Calculations on Nb2N [Pnnm] with r²SCAN yield an interband ε_2 at 3 eV of 16 and an interband ε_2 at 5 eV of 12. Calculations on Y4AsPS2 [P2/m] with r²SCAN yield a calculated band gap of 0.0 eV. Calculations on SnVO4 [I41md] with r2SCAN+U yield a m_e* (DOS) of 15 m_0, a N_c at room temperature of 1.4e+21 cm^-3, a spacing of the two lowest conduction bands in the spin channel of the CBM of 0.11 eV, a hole mass of 7.4 m_0, a valence band DOS mass of 8.7 m_0 and an effective DOS N_v (T = 300 K) of 6.4e+20 cm^-3. Calculations on Sr3Mn2O6 [I4/mmm] with r2SCAN+U yield a calculated band gap of 1.2 eV. Calculations on Rb3SnCl6 [P21/c] with r2SCAN+rVV10 yield an average volume per atom of 33 Å3/atom. Calculations on Ba2MgTe3 [Pnma] with r2SCAN+rVV10 yield an electric field gradient V_zz at Mg of -0.164 ×10²¹ V/m², an EFG asymmetry (Mg) of 0.24, a magnitude of e²qQ/h at the Mg site of 0.788 MHz and a max. NQR freq. (Mg) of 0.234 MHz. Calculations on Fe2RuPt9 [P4/mmm] with r²SCAN yield a Fe spin moment magnitude (with SOC) of 3.57 Bohr magnetons and a Ru spin moment magnitude (with SOC) of 1.86 Bohr magnetons. Calculations on CsAgBaBr4 [P21/m] with r2SCAN+rVV10 yield an enthalpy of formation of -1.8 eV/atom. With r2SCAN+U, we obtain for SrMn2(PO4)2 [R-3] a magnitude of e²qQ/h at the Mn site of 3.36 MHz, a max. NQR freq. (Mn) of 1.01 MHz, an electric field gradient V_zz at P of -3.30 ×10²¹ V/m² and an EFG asymmetry (P) of 0.00. Calculations on TiIrPtZn [I-4m2] with r²SCAN yield a Zn 3d electron count per atom (filled states) of 9.9 and an occupied Zn 3d band centre relative to E_F of -7.51 eV. Calculations on LiPaMoO4 [C2/m] with r2SCAN+U yield a hole effective mass along c of 3.3 m_0, an effective mass of holes normal to the (100) plane of 14 m_0 and a m_h* (∥ b) of 32 m_0. Calculations on C14H28MnN6O4S2 [P-1] with r2SCAN+rVV10 shifted to the HSE06 gap yield a principal refractive index at 589 nm (axis inclined 38° to c) of 1.63, a n(589 nm) at 27° from the b axis of 1.64 and a principal refractive index at 589 nm (axis inclined 54° to c) of 1.73.